When the band of the skeletal bend at C bonded to three C and Ru (the lower in wavenumber of 2 such; 2 modes per cell) at the reacting site after the step Ru(dmbd)(CO)3 → Ru(dmbd)(CO)2* + CO* (dmbd = 2,3-dimethylbutadiene) on uncovered (111) face of aluminum (1.1 nm² supercell) is calculated with r²SCAN+rVV10 (remark: such values missed their lab check in r2SCAN+rVV10; the product may have lower forms), the lowest harmonic normal-mode frequency within the band is 411 cm^-1 and the harmonic frequency ω of the band's highest-frequency mode is 439 cm^-1.

When the band of the rock of NH2 bonded to Si (3 modes per cell) at the reacting site before the step N-H* + Si(nPr)Cl3 → N-Si(nPr)Cl2* + HCl on β-Si3N4(0001) surface terminated with 6.0 NH2 and 6.0 NH per nm² (1.5 nm² supercell) is calculated with r²SCAN+rVV10 (remark: such values missed their lab check in r2SCAN+rVV10), the lowest harmonic normal-mode frequency within the band is 874 cm^-1 and the harmonic frequency ω of the band's highest-frequency mode is 909 cm^-1.

We ran r²SCAN+rVV10 on the band of the Si-O stretch of OH bonded to Hf and Si (mixed with the torsion of OH bonded to Si; 2 modes per cell) at the reacting site before the step Hf-O-H* + TiCl4 → Hf-O-TiCl3* + HCl (earlier: HfCl4 binds at O-H and loses Cl as HCl, then H2O replaces the grafted group's Cl with OH, releasing HCl (three times)) on low-cristobalite SiO2(101) (single-silanol coverage: 4.9 nm⁻²) (1.6 nm² supercell) (remark: such values missed their lab check in r2SCAN+rVV10) and found that its lowest harmonic normal-mode frequency within the band is 840 cm^-1, its harmonic frequency ω of the band's highest-frequency mode is 857 cm^-1, its ν̃_harm (E ⊥ surface) is 855 cm^-1 and its harmonic wavenumber for an electric field parallel to the surface is 842 cm^-1.

We ran r²SCAN+rVV10 on the band of the symmetric N-C stretch of CH3 bonded to N (the higher in wavenumber of 2 such; 3 modes per cell) at the reacting site after the step Hf(NMe2)4 → Hf(NMe2)3* + NMe2* on bare Ge(100), with buckled dimers (p(2×2)) (1.3 nm² cell) (remark: the product may have lower forms) and found that its lowest harmonic normal-mode frequency within the band is 953 cm^-1, its harmonic frequency ω of the band's highest-frequency mode is 973 cm^-1, its ν̃_harm (E ⊥ surface) is 970 cm^-1 and its harmonic wavenumber for an electric field parallel to the surface is 955 cm^-1.

When the band of the antisymmetric C-H stretch of CH3 bonded to N (the lower in wavenumber of 2 such; 5 modes per cell) at the reacting site after the step O-H* + Hf(NMe2)4 → O-Hf(NMe2)3* + HNMe2 on OH/H-terminated AlN(10-10) (one OH on each surface Al, one H on each surface N) (0.9 nm² supercell) is calculated with r²SCAN+rVV10 (remark: noisy force constants; the product may have lower forms), the lowest harmonic normal-mode frequency within the band is 2921 cm^-1, the harmonic frequency ω of the band's highest-frequency mode is 2966 cm^-1, the ν̃_harm (E ⊥ surface) is 2950 cm^-1 and the harmonic wavenumber for an electric field parallel to the surface is 2937 cm^-1.